Simulation summary

the aqueous cleavage of the Si-O bond of Si(OH)2F-OH by water, 3 further explicit waters, in pure water, associative path; PBE0-D3(BJ)/SMD//B3LYP-D4 (remark: this method missed its lab check; the change with temperature is unreliable); log10 of the Eyring rate per bond in s⁻¹ (80 °C, in pure water): 3.5; log10 of the Eyring rate per bond in s⁻¹ (160 °C, in pure water): 3.3
the aqueous oxidation of the Si-Ge bond of Si(GeH3)(SiH3)(OH)-GeH3 (a cluster model of SiGe) by H2O2, 3 further explicit waters, etchant at 1 mol/L, multistep oxidation; r2SCAN-D4/SMD//B3LYP-D4 (remark: this method missed its lab check; the change with temperature is unreliable; ωB97M-V's barriers for Ge and SiGe are far above those from measured etch rates); log10 of the Eyring rate per bond in s⁻¹ (80 °C, 1 mol/L of etchant): 2.2